Gd2HfO5 in Cmcm, orthorhombic by r2SCAN meta-GGA => bulk modulus K 148 GPa
Ca7AgCu6O12Cl4 in Amm2, orthorhombic by r²SCAN+rVV10 => bulk modulus K 89 GPa
ZrIr2Pt in P4/mmm, tetragonal by r2SCAN meta-GGA => bulk modulus K 276 GPa
MgPd2In in I4/mmm, tetragonal by r2SCAN meta-GGA => bulk modulus K 122 GPa